Simulation summary

[TPSSh] Be1 Cd1 O2 in I-42d, 6 GPa: theoretical band gap = 2.4 eV